DFT results

When solid Ce(C13H23)3 (C13H23 has SMILES C=C(C=C([CH2-])C(C)(C)C)C(C)(C)C) (molecular crystal, space group P-1, 2 formula units per primitive cell) is calculated with rev-vdW-DF2, the d_avg(Ce–C) is 2.882 Å, the shortest intermolecular H···H distance is 2.20 Å, the shortest intermolecular d(C···H) is 2.82 Å and the shortest intermolecular C···C distance is 3.63 Å.